Formula; Space group; Method; Result
Ni7AuIn4 intermetallic; P2/m; r2SCAN meta-GGA; "a-axis lattice constant 5.288 angstrom; b lattice parameter 4.230 angstrom; cell length c 7.534 angstrom; density 10.52 g/cm3; mean nearest-neighbour (NN) spacing 2.572 angstrom; angle between the a and c axes of the conventional cell 92.05 degrees"
HfRuTi2O8 (hafnium ruthenium titanium oxide); C2/m; GGA-PBEsol; mean bond length between the Ru site and its 6 nearest neighbours 1.980 angstrom
Sc2PdO3S; P-6m2; r2SCAN meta-GGA; density of states within about 0.2 eV of the Fermi energy 0.472 states/eV per atom
ordered W0.75Mo0.25Te2; Pmm2; rev-vdW-DF2; mean atomic volume 25.4 Å³ per atom